GAM predicts that MnCu2GeSe4 (space group Pmn2_1) (remark: doubtful: it includes the strain energy of another functional's geometry) has an E_f of -0.2 eV/atom.

DFT (PBEsol) gives MnCo (space group P4/mmm) (remark: not the ground state) an E_f of 0.0 eV/atom.

hybrid DFT (HSE06) predicts that Fe3Co3Ni2 (space group Fmmm) (remark: doubtful: it includes the strain energy of another functional's geometry) has an E_f of -0.1 eV/atom.

MACE-MPA-0 (machine-learned potential) predicts that ordered Hf0.75Ti0.25P (space group P-6m2) has an E_f of -1.2 eV/atom.